Relaxed structures from a DFT study of Si on Hf's site near the interface of HfO2 on Si(001)

They can include metastable forms and reference structures, such as a clean host or a free molecule. Learned potentials proposed many of the starting structures, and made any amorphous part.

A periodic cell (H4Hf39O90Si104), relaxed in r2SCAN:
237
Lattice="10.8885 0 0 0 10.8885 0 -0.3885 -0.5417 31.6355" pbc="T T T"
O 1.331 9.384 0.162
O 1.2 4.194 0.253
Si 7.661 8.423 0.368
Si 0.149 10.498 0.398
Si 5.389 10.767 0.409
Si 2.389 3.09 0.534
Si 10.857 5.212 0.639
Si 7.448 3.203 0.727
Si 5.827 4.999 0.729
Si 2.395 8.246 0.671
Si 1.227 1.333 1.674
Si 9.335 9.494 1.707
Si 3.949 9.526 1.846
Si 6.553 1.363 1.851
Si 9.31 4.037 1.922
Si 3.975 4.11 1.919
Si 6.711 6.824 1.882
Si 1.143 6.767 1.952
Si 8.023 -0.002 3.118
Si 10.728 2.616 3.149
Si 2.563 0.027 3.156
Si 5.291 8.146 3.214
Si 10.641 8.163 3.204
Si 5.225 2.673 3.284
Si 2.588 5.454 3.259
Si 8.06 5.489 3.287
Si 1.202 4.024 4.529
Si 1.177 9.532 4.515
Si 6.676 9.523 4.527
Si 3.885 1.319 4.622
Si 9.369 1.31 4.551
Si 6.64 4.076 4.571
Si 3.925 6.813 4.609
Si 9.397 6.808 4.654
Si 5.301 -0.039 5.92
Si 10.718 -0.035 5.927
Si 2.538 2.696 5.95
Si 8.015 2.695 5.909
Si 5.28 5.423 5.949
Si 10.77 5.401 5.931
Si 2.535 8.171 5.917
Si 8 8.17 5.944
Si 1.184 1.328 7.295
Si 6.656 1.328 7.291
Si 9.385 4.048 7.273
Si 3.919 4.051 7.311
Si 1.222 6.771 7.307
Si 6.651 6.792 7.291
Si 3.928 9.496 7.277
Si 9.371 9.498 7.317
Si 2.571 -0.03 8.627
Si 8.03 5.422 8.62
Si 5.274 8.127 8.648
Si 8.007 -0.033 8.677
Si 5.291 2.681 8.662
Si 10.729 2.694 8.652
Si 2.575 5.411 8.688
Si 10.729 8.12 8.667
Si 3.911 1.309 10.02
Si 9.384 1.337 10.02
Si 1.201 4.031 10.041
Si 6.681 4.069 9.982
Si 9.376 6.743 10.033
Si 3.959 6.76 10.042
Si 1.235 9.488 9.995
Si 6.623 9.478 10.027
Si -0.11 -0.025 11.348
Si 5.253 -0.054 11.394
Si 2.56 2.657 11.405
Si 8.038 2.731 11.353
Si 5.328 5.378 11.387
Si 10.741 5.39 11.415
Si 2.588 8.132 11.37
Si 7.969 8.078 11.373
Si 6.619 1.399 12.645
Si 9.38 9.479 12.607
Si 3.963 4.004 12.734
Si 1.269 6.749 12.73
Si 1.215 1.299 12.81
Si 9.389 4.029 12.806
Si 6.651 6.708 12.815
Si 3.906 9.461 12.8
Si 8.03 0.032 13.85
Si -0.164 8.128 13.967
Si 5.292 2.652 14.143
Si 2.669 5.383 14.1
Si 2.559 -0.066 14.209
Si -0.11 2.69 14.193
Si 8.024 5.345 14.212
Si 5.25 8.064 14.152
Si 6.725 9.56 15.173
Si 9.289 1.278 15.375
Si 9.515 6.732 15.408
Si 1.344 4.048 15.523
Si 1.137 9.391 15.463
Si 3.992 1.244 15.583
Si 6.627 3.977 15.599
Si 3.95 6.692 15.636
Si 8.163 8.299 16.439
Si 0.378 5.828 16.717
Si 2.018 7.584 16.672
Si 10.35 10.538 16.655
Si 5.592 -0.069 16.781
Si 7.7 2.262 16.818
Si 2.935 2.901 16.9
Si 5.16 5.14 17.072
O 6.991 7.512 17.221
O 9.198 9.428 17.246
O 6.645 1.082 17.351
O 4.047 3.971 17.552
H 8.37 2.84 18.011
O 5.07 9.817 18.007
O 10.642 0.312 18.137
H 2.203 8.009 18.08
O 0.017 5.376 18.228
O 2.388 2.262 18.304
O 5.739 5.685 18.512
Hf 5.994 7.862 18.921
O 7.731 8.841 19.287
Hf 1.045 1.35 19.503
Hf 9.215 10.166 19.482
O 3.957 7.822 19.615
O 1.827 10.28 19.681
O 10.643 2.807 19.836
O 8.565 6.061 19.823
Hf 3.815 9.931 19.799
O 8.088 0.941 19.864
O 4.387 1.001 19.998
O 6.009 2.948 20.028
Hf 10.118 4.809 19.951
Hf 3.975 3.098 20.283
O 10.223 8.642 20.337
Hf 6.845 4.885 20.448
O 2.471 4.512 20.486
O 8.53 3.724 20.708
O 6.476 7.032 20.671
O 5.662 9.698 20.713
O 10.573 0.359 20.811
Hf 6.301 0.91 20.814
O 2.187 1.966 21.108
O 4.816 4.957 21.054
Hf 3.275 6.462 21.054
Hf 8.296 7.825 21.075
Hf 9.253 1.95 21.418
O 0.288 5.298 21.545
Hf 0.953 9.546 21.491
O 8.3 9.895 21.549
O 1.583 7.593 21.59
O 3.221 9.914 21.781
O 7.352 1.877 22.25
O 4.276 2.749 22.3
Hf 1.598 3.806 22.289
O 4.357 7.4 22.373
O 6.908 4.998 22.496
O 9.106 6.544 22.462
O -0.226 2.844 22.592
O 5.373 0.321 22.814
Hf 3.254 0.863 22.839
Hf 5.327 8.98 22.76
O 3.017 5.312 22.925
Hf 0.173 6.796 23.016
O 10.433 8.839 23.033
O 1.233 -0.09 23.116
O 7.26 8.229 23.097
Hf 5.047 4.529 23.272
O 9.347 0.744 23.358
Hf 8.754 9.75 23.57
O 2.094 2.325 23.689
O 0.836 5.06 24.049
Hf 7.796 6.115 24.019
Hf 0.266 1.489 24.101
Hf 6.722 1.559 24.167
O 1.699 7.718 24.351
O 3.267 -0.296 24.546
O 6.185 3.388 24.504
O 5.704 6.082 24.502
O 9.948 6.707 24.837
O 4.988 8.701 24.774
Hf 2.609 5.953 24.953
O 6.743 -0.252 25.117
O 3.716 4.252 25.119
O 8.518 4.578 25.178
Hf 1.655 9.529 25.346
O 4.874 1.496 25.43
O 0.269 2.889 25.549
O 8.179 1.737 25.615
O 9.017 9.611 25.572
O 0.726 0.384 25.773
Hf 10.487 4.823 25.767
O 7.606 7.191 25.777
Hf 4.774 10.41 25.936
Hf 5.626 7.308 26.157
Hf 4.309 3.034 26.534
O 1.375 5.666 26.532
O 3.619 6.852 26.484
Hf 9.403 7.799 26.545
Hf 7.701 3.389 26.723
O 0.372 8.663 26.796
O 3.038 9.472 26.835
O 5.846 4.324 26.912
Hf 7.908 -0.115 27.005
O 6.139 9.193 27.109
O 9.688 3.432 27.302
Hf 0.382 1.851 27.363
O 2.433 2.772 27.397
O 9.828 6.016 27.491
O 6.845 1.711 27.665
O 9.729 0.522 27.766
O 4.389 0.431 27.907
Hf 2.236 6.713 28.113
O 6.103 6.796 28.144
O 8.809 8.948 28.125
O 1.351 0.264 28.53
O 7.758 4.316 28.733
O 3.584 5.357 28.72
Hf -0.171 9.793 28.667
O 4.704 3.029 28.796
Hf 3.069 9.959 28.829
Hf 5.807 4.951 28.899
Hf 9.965 4.644 29.004
O 1.61 8.515 29.038
O 6.942 -0.321 29.096
O 0.414 3.013 29.086
Hf 5.625 1.216 29.212
Hf 2.392 3.691 29.195
O 1.094 5.419 29.165
Hf 6.399 8.584 29.178
O 4.411 8.577 29.297
O 7.536 7.423 30.476
O 10.168 10.248 30.518
O 4.468 0.067 30.65
O 2.719 2.434 30.717
O 5.333 4.921 30.821
H 7.254 2.312 30.879
O 9.722 5.122 30.918
H 2.64 7.021 31.143
O 6.137 9.091 31.56

A periodic cell (H8Hf77O180Si209), relaxed in HSE06:
474
Lattice="10.8885 10.8885 0 -10.8885 10.8885 0 -0.3885 -0.5417 31.6355" pbc="T T T"
O 6.526 9.648 0.023
O 1.357 9.392 0.122
O 1.323 20.294 0.218
O 1.201 4.201 0.265
Si 0.139 10.47 0.307
O 1.175 15.069 0.32
Si -3.265 8.418 0.353
Si 7.636 8.425 0.419
Si -5.546 10.741 0.475
Si 5.452 10.817 0.536
Si 0.132 21.395 0.456
Si 2.366 3.081 0.574
Si -0.035 5.222 0.625
Si 2.377 13.977 0.553
Si 2.413 8.268 0.67
Si -0.043 16.102 0.68
Si 2.366 19.14 0.724
Si -3.472 14.098 0.767
Si 7.462 14.078 0.799
Si 5.833 15.847 0.756
Si -5.087 15.886 0.762
Si 1.196 12.201 1.634
Si 1.204 1.339 1.72
Si -1.564 9.495 1.661
Si 9.326 9.485 1.749
Si -1.569 4.062 1.942
Si 3.952 4.106 1.946
Si -4.195 6.815 1.877
Si 1.141 6.785 1.935
Si 6.686 6.822 1.913
Si -6.975 9.518 1.908
Si 3.944 9.55 1.87
Si -4.361 12.246 1.874
Si -1.603 14.931 1.944
Si 3.969 14.979 1.941
Si 6.597 12.264 1.975
Si 1.127 17.652 1.995
Si -2.868 10.878 3.107
Si -0.172 13.491 3.136
Si -0.17 2.635 3.182
Si -5.605 8.131 3.232
Si -0.264 8.174 3.183
Si 5.271 8.155 3.238
Si -8.352 10.923 3.201
Si 2.531 10.925 3.156
Si 8.047 10.876 3.192
Si -0.263 19.048 3.242
Si -2.841 5.501 3.295
Si 2.569 5.47 3.265
Si -5.685 13.561 3.305
Si 5.215 13.573 3.336
Si 2.587 16.334 3.277
Si -2.853 16.378 3.308
Si 1.193 4.041 4.541
Si -4.218 9.522 4.521
Si 1.152 9.538 4.505
Si -1.533 12.196 4.541
Si 1.187 14.903 4.522
Si 1.156 20.423 4.543
Si -1.504 6.827 4.649
Si 3.905 6.821 4.619
Si 6.662 9.521 4.554
Si -7.021 12.215 4.646
Si 3.855 12.21 4.633
Si 9.378 12.209 4.591
Si -4.269 14.965 4.58
Si 6.633 14.983 4.591
Si 3.915 17.698 4.627
Si -1.515 17.694 4.676
Si -0.136 5.415 5.931
Si -2.901 8.181 5.946
Si 2.509 8.18 5.914
Si -5.595 10.848 5.917
Si -0.189 10.855 5.923
Si 5.278 10.852 5.927
Si -2.889 13.581 5.902
Si 8.001 13.593 5.923
Si -0.132 16.281 5.929
Si 2.522 19.06 5.926
Si 2.521 2.712 5.963
Si 5.26 5.427 5.952
Si 7.98 8.17 5.965
Si 10.714 10.86 5.958
Si 2.514 13.59 5.959
Si 5.271 16.32 5.968
Si 1.175 1.341 7.305
Si -1.517 4.061 7.273
Si 3.902 4.062 7.314
Si -4.25 6.806 7.294
Si 1.202 6.781 7.303
Si 6.627 6.792 7.293
Si -6.971 9.501 7.272
Si -1.535 9.509 7.314
Si 3.904 9.498 7.274
Si 9.351 9.505 7.324
Si -4.248 12.22 7.282
Si 1.159 12.219 7.29
Si 6.634 12.224 7.288
Si -1.523 14.935 7.263
Si 3.9 14.945 7.311
Si 1.203 17.658 7.3
Si -2.874 5.432 8.616
Si -5.631 8.138 8.647
Si 5.25 8.13 8.643
Si -8.327 10.866 8.621
Si 2.546 10.861 8.619
Si -0.185 13.584 8.645
Si -2.879 16.309 8.609
Si -0.176 2.706 8.653
Si 2.555 5.422 8.684
Si -0.179 8.13 8.66
Si -2.901 10.865 8.671
Si 7.985 10.864 8.675
Si -5.613 13.574 8.652
Si 5.271 13.574 8.657
Si 2.554 16.306 8.684
Si -0.177 19.012 8.66
Si -1.524 1.347 10.008
Si 1.185 4.043 10.032
Si -4.23 4.079 9.967
Si -6.953 6.773 10.029
Si -1.529 6.754 10.019
Si 3.938 6.767 10.034
Si -9.671 9.497 9.976
Si -4.284 9.492 10.015
Si 1.21 9.496 9.984
Si 6.599 9.483 10.011
Si -6.994 12.208 10.004
Si -1.531 12.236 10.01
Si 3.888 12.202 10
Si 1.176 14.925 10.021
Si -4.231 14.962 9.968
Si -1.537 17.636 10.011
Si -0.126 -0.017 11.328
Si -2.87 2.743 11.334
Si -2.941 8.086 11.349
Si 7.946 8.081 11.349
Si -0.14 10.871 11.329
Si -2.878 13.63 11.341
Si 2.547 2.667 11.39
Si -5.587 5.389 11.367
Si -0.161 5.406 11.401
Si 5.306 5.382 11.374
Si -8.325 8.146 11.355
Si 2.566 8.141 11.355
Si -5.658 10.85 11.376
Si 5.227 10.84 11.372
Si 2.535 13.55 11.377
Si -0.176 16.285 11.39
Si -1.537 9.485 12.581
Si 9.361 9.481 12.571
Si -4.305 12.305 12.625
Si 6.593 12.296 12.607
Si 3.946 4.01 12.72
Si 1.258 6.757 12.713
Si 3.933 14.901 12.695
Si 1.235 17.644 12.694
Si 1.202 1.308 12.785
Si -1.516 4.043 12.776
Si -4.261 6.721 12.784
Si 6.629 6.716 12.792
Si -7.002 9.478 12.775
Si 3.883 9.47 12.778
Si 1.189 12.196 12.777
Si -1.53 14.934 12.782
Si -2.908 10.916 13.81
Si 8.006 10.923 13.8
Si -0.181 8.142 13.93
Si -0.195 19.018 13.936
Si 2.657 5.392 14.086
Si -5.665 8.074 14.121
Si 5.226 8.069 14.127
Si -5.613 13.56 14.138
Si 5.267 13.557 14.092
Si 2.624 16.274 14.053
Si -0.12 2.711 14.158
Si -2.888 5.356 14.173
Si -8.335 10.841 14.188
Si 2.532 10.835 14.174
Si -0.141 13.589 14.15
Si -2.891 16.246 14.196
Si 6.695 9.575 15.127
Si -4.21 9.573 15.158
Si -1.625 1.302 15.304
Si -1.646 12.181 15.3
Si -1.394 6.744 15.353
Si -9.761 9.392 15.404
Si 1.113 9.406 15.427
Si -1.414 17.643 15.39
Si -4.293 3.994 15.544
Si 1.327 4.063 15.501
Si 3.963 12.163 15.518
Si 1.289 14.961 15.481
Si -6.984 6.694 15.571
Si 3.937 6.701 15.62
Si -6.909 12.156 15.571
Si -4.287 14.897 15.596
Si -2.738 8.313 16.387
Si 8.125 8.334 16.422
Si 1.994 7.595 16.629
Si -0.584 10.563 16.578
Si 10.357 10.577 16.563
Si 1.984 18.473 16.628
Si 0.344 5.843 16.675
Si 5.56 10.855 16.708
Si 7.676 13.166 16.749
Si 0.326 16.726 16.704
Si -5.318 10.843 16.787
Si -3.202 13.161 16.773
Si 2.887 13.812 16.828
Si 2.927 2.933 16.889
Si 5.107 16.041 17.003
Si 5.15 5.18 17.103
O -1.714 9.437 17.214
O 9.192 9.476 17.193
O -3.847 7.567 17.265
O 7.003 7.631 17.318
O -4.235 11.977 17.32
O 6.629 11.986 17.283
O 4.04 3.995 17.541
O 4.005 14.868 17.484
H -2.537 2.836 17.945
O 5.016 9.87 17.916
O -0.215 0.351 18.039
H 2.19 8.014 18.034
O -5.841 9.867 18.025
O -0.35 11.268 18.047
H -2.508 13.696 17.971
H 2.211 18.906 18.025
O -0.053 5.4 18.174
O 2.319 13.178 18.221
O -0.045 16.277 18.209
O 2.367 2.279 18.274
O -5.212 5.726 18.421
O 5.734 5.726 18.533
Hf -4.938 7.903 18.892
Hf 5.999 7.957 19.026
Hf 9.261 10.197 19.305
O -3.237 8.945 19.419
O 7.754 8.933 19.405
Hf -1.681 10.163 19.366
Hf 0.983 12.264 19.418
Hf 1.053 1.381 19.498
O 1.706 10.288 19.483
O -6.967 7.893 19.598
O 3.939 7.857 19.564
Hf 3.713 9.976 19.648
O -9.11 10.298 19.657
O -0.262 2.823 19.801
O -2.359 6.084 19.849
O -0.325 13.694 19.793
Hf -0.805 4.835 19.912
Hf -7.109 9.986 19.851
O 8.107 11.745 19.858
O 4.332 11.928 19.895
O -2.318 16.988 19.879
O -6.509 11.931 20.027
O 5.957 13.86 19.974
Hf -0.787 15.709 19.964
O -2.868 11.675 20.058
O -4.871 13.856 20.141
Hf 3.928 14.023 20.18
O -0.796 8.703 20.35
Hf -6.917 14.02 20.332
Hf -4.094 4.893 20.394
O 2.438 15.431 20.421
O -0.767 19.631 20.357
O 2.502 4.531 20.546
Hf -4.036 15.809 20.509
O -2.392 3.721 20.592
O -4.483 7.014 20.573
O 5.521 9.71 20.569
O 6.519 7.091 20.746
Hf 6.254 11.761 20.736
O -2.374 14.609 20.715
O -0.372 0.365 20.772
O -5.282 9.774 20.82
O -0.366 11.244 20.753
Hf -4.655 11.846 20.986
O 2.086 12.861 21.025
O 4.768 15.899 20.989
Hf 3.232 17.403 21.038
O 4.834 4.996 21.116
O -8.728 12.887 21.104
Hf 3.388 6.596 21.153
Hf -2.693 7.806 21.153
Hf -2.525 18.743 21.181
Hf -1.676 1.983 21.355
Hf 0.951 9.586 21.41
Hf -1.648 12.842 21.43
O 0.273 5.295 21.506
O 1.569 7.625 21.54
Hf -10.002 9.589 21.518
O 0.321 16.177 21.533
O 3.012 10.049 21.573
O 1.494 18.529 21.563
O -7.825 10.042 21.774
O 7.619 9.899 21.888
O 7.315 12.807 22.144
O -2.721 9.721 22.155
O 4.068 13.742 22.187
Hf 1.629 14.698 22.244
Hf 1.573 3.84 22.279
O 4.43 7.675 22.334
O -6.608 13.592 22.327
O -4.013 4.941 22.433
O -1.758 6.541 22.431
O -6.668 7.523 22.354
O -3.47 12.705 22.418
O -1.762 17.283 22.441
O -3.977 15.822 22.545
O -0.259 2.835 22.555
O 5.253 11.35 22.594
O -0.233 13.721 22.584
Hf 3.199 11.765 22.695
Hf -5.453 8.913 22.809
Hf 5.68 9.141 22.761
O 3.068 5.374 22.945
O -0.382 8.898 22.943
Hf -7.664 11.735 22.918
O 2.969 16.254 22.889
O -0.672 19.682 22.908
Hf 0.177 6.802 22.959
O -3.881 7.745 22.956
O -5.528 11.186 22.975
Hf 0.141 17.684 23.019
O -9.781 10.72 23.238
O 1.244 10.767 23.169
Hf 4.987 15.427 23.193
O 7.402 8.001 23.254
Hf -5.835 15.359 23.316
Si -1.671 9.852 23.386
O -1.371 11.466 23.373
O 9.233 11.664 23.387
O 2.031 2.31 23.672
Hf 8.61 9.778 23.724
O 2.094 13.216 23.656
O 0.845 5.067 24.008
Hf -3.154 6.08 23.953
Hf -3.08 16.956 24.038
Hf 0.198 1.505 24.094
Hf 0.307 12.429 24.121
Hf 6.75 12.409 24.056
O 0.815 15.977 24.071
O 1.678 7.708 24.315
Hf -4.182 12.354 24.332
O 5.995 14.17 24.342
O 6.635 10.388 24.433
O 3.357 10.632 24.43
O 1.62 18.632 24.36
O -5.281 6.002 24.491
O 5.703 6.011 24.525
O -4.727 14.185 24.54
O -7.684 10.583 24.605
O -0.979 6.629 24.752
O 4.974 8.592 24.76
O -5.838 8.725 24.799
Hf 2.599 5.965 24.93
O -1.938 9.397 24.905
Hf 2.586 16.86 24.944
O -0.986 17.63 24.862
O 3.688 4.239 25.117
Hf 1.657 9.611 25.136
O 3.626 15.119 25.102
O -2.424 4.467 25.173
O -2.35 15.442 25.249
Hf -9.326 9.557 25.355
O 0.21 2.891 25.54
O -6.095 12.372 25.55
O -4.227 10.719 25.616
O 5.094 12.275 25.569
O 0.248 13.825 25.559
Hf -0.458 4.837 25.732
O 8.808 9.655 25.714
O 7.951 12.443 25.73
O -3.331 7.116 25.753
O -10.24 11.313 25.803
O 0.819 11.351 25.776
O -2.725 12.647 25.757
Hf -0.393 15.766 25.8
Hf 4.799 10.307 25.859
O -3.302 17.957 25.882
Hf -6.209 10.354 26.03
Hf 5.613 7.265 26.133
Hf -5.289 7.247 26.166
Hf -1.526 7.899 26.283
Hf 4.305 13.883 26.447
O 1.356 5.63 26.499
O 3.6 6.818 26.494
O -7.296 6.863 26.474
O 0.289 8.823 26.584
Hf -6.636 13.947 26.567
O 1.387 16.593 26.563
Hf -1.556 18.704 26.599
O 3.033 9.485 26.679
Hf -3.171 3.333 26.791
Hf -3.161 14.342 26.817
O 0.264 19.632 26.78
O -7.97 9.466 26.891
O 5.859 15.103 26.888
O -5.056 15.184 26.96
O 6.168 9.228 27.067
O -5.102 9.005 27.238
Hf -3.037 10.972 27.238
O -1.191 3.454 27.31
Hf 7.949 10.818 27.303
Hf 0.384 1.875 27.378
O 2.384 2.758 27.437
O -1.064 6.099 27.406
Hf 0.42 12.798 27.359
O 2.448 13.638 27.375
O -1.16 14.381 27.361
O -1.026 16.959 27.541
O -2.097 9.114 27.831
O -1.119 11.49 27.758
O -1.148 0.547 27.89
O 4.408 11.256 27.919
O -6.544 11.283 28.002
O 7.027 12.643 27.978
O -3.931 12.705 27.971
Hf 2.205 6.629 28.07
Hf 2.293 17.62 28.148
O -4.854 6.707 28.172
O 5.982 6.816 28.186
O 8.815 8.953 28.235
Hf -0.188 9.787 28.518
O 1.347 11.137 28.512
Hf 2.999 9.92 28.631
O -9.559 11.149 28.594
O -3.115 4.369 28.708
O 3.553 5.294 28.723
O -3.124 15.315 28.749
O 3.618 16.224 28.714
Hf -0.177 20.653 28.745
O 1.553 8.457 28.841
O -6.225 13.886 28.829
O 4.661 13.873 28.759
Hf -5.105 4.867 28.902
Hf -7.903 9.953 28.866
Hf -5.107 15.84 28.93
Hf -0.952 4.721 28.962
Hf -0.856 15.584 29.04
O 0.376 3.033 29.102
O -4.077 10.488 29.084
O 0.465 13.924 29.099
O 1.501 19.389 29.05
O 1.071 5.406 29.177
Hf -4.75 8.497 29.205
Hf 6.324 8.565 29.223
O 6.903 10.516 29.165
Hf 2.435 14.567 29.182
O 1.15 16.316 29.194
Hf 2.339 3.664 29.251
Hf -5.342 12.098 29.308
Hf 5.565 12.077 29.269
O -6.725 8.411 29.388
O 4.362 8.69 29.381
O -3.438 7.443 30.45
O -0.729 10.143 30.415
O 7.452 7.419 30.521
O 10.149 10.261 30.586
O -6.465 10.899 30.701
O 2.716 13.361 30.744
O -5.53 4.817 30.828
O 4.631 11.125 30.843
O -8.191 13.286 30.762
O -5.585 15.786 30.849
O -1.163 5.124 30.902
H -3.667 13.214 30.92
H 7.274 13.172 30.966
O -1.143 16.031 30.952
H 2.67 7.041 31.153
H 2.609 17.92 31.198
O -4.836 9.051 31.603
